r2SCAN meta-GGA predicts that La3RhAg (Pnma) has a La 5d projected DOS at the Fermi level (states/eV per La atom) of 1.05, a La 4f projected DOS at the Fermi level (states/eV per La atom) of 0.11, a Rh 4d projected DOS at the Fermi level (states/eV per Rh atom) of 0.18 and an Ag 4d projected DOS at the Fermi level (states/eV per Ag atom) of 0.047.